harmonic transition-state theory on rev-vdW-DF2 predicts that the elementary step HI_ad → H_ad + I_ad on the Ru(0001) surface in the presence of 9.8 coadsorbed CO per nm² (A = 1.02 nm²) (remark: this method missed its lab check on clean surfaces' barriers; the saddle is mainly another motion than the bond's breaking) has a log10 of the forward rate constant in s⁻¹ (200 °C) of 12.7, a log10 of the forward rate constant in s⁻¹ (300 °C) of 12.7, a log10 of the forward rate constant in s⁻¹ (400 °C) of 12.8 and a log10 of the backward rate constant in s⁻¹ (300 °C, per site at unit coverages) of -1.3.
harmonic transition-state theory on optB88-vdW//rev-vdW-DF2 gives the reaction (CH3)3CNH2* → CH3C(CH2)(CH3)NH2* + H* on Ir(111) precovered with 1.9 (EtCp) per nm² (1.61 nm² cell) (remark: the same calculation in rev-vdW-DF2 missed its lab check on clean surfaces' barriers; may be too fast, as any rise to the separated fragments isn't counted) a log10 of the forward rate constant in s⁻¹ (200 °C) of 2.4, a log10 of the forward rate constant in s⁻¹ (300 °C) of 4.1 and a log10 of the forward rate constant in s⁻¹ (400 °C) of 5.3.
harmonic transition-state theory on optB88-vdW//rev-vdW-DF2 gives the surface reaction C6H6* → CHCHCHCHCHCH* over Pt(111) (remark: the same calculation in rev-vdW-DF2 missed its lab check on barriers) a log10 of the forward rate constant in s⁻¹ (200 °C) of -6.1, a log10 of the forward rate constant in s⁻¹ (300 °C) of -2.6, a log10 of the forward rate constant in s⁻¹ (400 °C) of -0.2, a log10 of the backward rate constant in s⁻¹ (300 °C) of 6.1 and a log10 of the reaction probability per collision from the gas (300 °C) of -4.8.
harmonic transition-state theory on RPBE//rev-vdW-DF2 predicts that the reaction Cu(hfac)(cod)* → Cu(hfac)* + cod* on Al-terminated θ-CuAl2(001) precovered with 3.8 C2H5 per nm² (1.83 nm² cell, cod: 1,5-cyclooctadiene, hfac: hexafluoroacetylacetonate) (remark: the layer rearranges into a higher form than its reference, and a lower one may exist; an adsorbed state may be short-lived; it may split as it lands; the surface itself rearranges; may be too fast, as any rise to the separated fragments isn't counted; further bonds break past the saddle; the reactant is unbound in this method, so this means little) has a log10 of the forward rate constant in s⁻¹ (200 °C) of 9.6, a log10 of the forward rate constant in s⁻¹ (300 °C) of 10.4 and a log10 of the forward rate constant in s⁻¹ (400 °C) of 10.9.
harmonic transition-state theory on optB88-vdW//rev-vdW-DF2 gives CH3CNHCH2(ads) → CH3CNHCH(ads) + H(ads) on CoSi2(110) with mixed Co/Si termination (remark: the same calculation in rev-vdW-DF2 missed its lab check on barriers) a log10 of the forward rate constant in s⁻¹ (200 °C) of 7.0, a log10 of the forward rate constant in s⁻¹ (300 °C) of 8.2, a log10 of the forward rate constant in s⁻¹ (400 °C) of 9.0 and a log10 of the backward rate constant in s⁻¹ (300 °C, per site at unit coverages) of 9.2.
harmonic transition-state theory on optB88-vdW//rev-vdW-DF2 gives the reaction Hf(N(CH3)2)Cp(NH)* → Hf(N(CH3)2)(Cp)* + NH* on Hf/N-terminated HfN(100) (remark: the same calculation in rev-vdW-DF2 missed its lab check on barriers) a log10 of the forward rate constant in s⁻¹ (200 °C) of -8.4, a log10 of the forward rate constant in s⁻¹ (300 °C) of -4.6, a log10 of the forward rate constant in s⁻¹ (400 °C) of -2.0 and a log10 of the backward rate constant in s⁻¹ (300 °C, per site at unit coverages) of 8.4.
harmonic transition-state theory on r2SCAN+rVV10//rev-vdW-DF2 predicts that the H abstraction step Mo((CH3)3CN)2Cl2* → Mo(CH3C(CH2)(CH3)N)((CH3)3CN)Cl2* + H* on molybdenum(110) at an Cl precoverage of 6.8 nm⁻² (A = 1.75 nm²) (remark: the same calculation in rev-vdW-DF2 missed its lab check on clean surfaces' barriers; a ligand has nearly left the adsorbed molecule; may be too fast, as any rise to the separated fragments isn't counted) has a log10 of the forward rate constant in s⁻¹ (200 °C) of 4.7, a log10 of the forward rate constant in s⁻¹ (300 °C) of 6.0 and a log10 of the forward rate constant in s⁻¹ (400 °C) of 7.0.
harmonic transition-state theory on RPBE//rev-vdW-DF2 predicts that the dissociation of adsorbed CH3C(O)2CHC(CH)O into adsorbed CH3C(O)2CHC(C)O and H on Rh(100) has a log10 of the forward rate constant in s⁻¹ (200 °C) of 7.0, a log10 of the forward rate constant in s⁻¹ (300 °C) of 8.1, a log10 of the forward rate constant in s⁻¹ (400 °C) of 8.9 and a log10 of the backward rate constant in s⁻¹ (300 °C, per site at unit coverages) of 5.3.
harmonic transition-state theory on r2SCAN+rVV10//rev-vdW-DF2 predicts that the reaction CO* → C* + O* on Al-terminated D023-ZrAl3(110) (remark: the same calculation in rev-vdW-DF2 missed its lab check on barriers; no saddle was found on the path) has a log10 of the forward rate constant in s⁻¹ (200 °C) of 8.6, a log10 of the forward rate constant in s⁻¹ (300 °C) of 9.2, a log10 of the forward rate constant in s⁻¹ (400 °C) of 9.7, a log10 of the backward rate constant in s⁻¹ (300 °C, per site at unit coverages) of -5.2 and a log10 of the reaction probability per collision from the gas (300 °C) of 0.0.
harmonic transition-state theory on r2SCAN+rVV10//rev-vdW-DF2 gives the transfer of the acetylacetonate ligand from adsorbed Al(N(CH3)2)2(acac) to the Al/Ru-terminated RuAl(110) surface to leave adsorbed Al(N(CH3)2)2 (acac: acetylacetonate) (remark: the same calculation in rev-vdW-DF2 missed its lab check on barriers; the slab's lower magnetic state isn't used) a log10 of the forward rate constant in s⁻¹ (200 °C) of 6.5, a log10 of the forward rate constant in s⁻¹ (300 °C) of 7.9, a log10 of the forward rate constant in s⁻¹ (400 °C) of 8.9, a log10 of the backward rate constant in s⁻¹ (300 °C, per site at unit coverages) of 12.4 and a log10 of the reaction probability per collision from the gas (300 °C) of 0.0.
harmonic transition-state theory on RPBE//rev-vdW-DF2 predicts that the reaction Si2H6* → 2 SiH3* on Si-terminated tetragonal MoSi2(112) precovered with 6.5 Br per nm² (1.24 nm² cell) (remark: the surface itself rearranges; the layer has a lower arrangement that the search missed; DFT didn't follow the whole path; the reactant is unbound in this method, so this means little) has a log10 of the forward rate constant in s⁻¹ (200 °C) of -18.4, a log10 of the forward rate constant in s⁻¹ (300 °C) of -13.4 and a log10 of the forward rate constant in s⁻¹ (400 °C) of -9.8.